ilmenite CdSnO3 in R-3 / GGA-PBEsol (remark: without LO-TO splitting) / highest zone-center phonon: 596 cm-1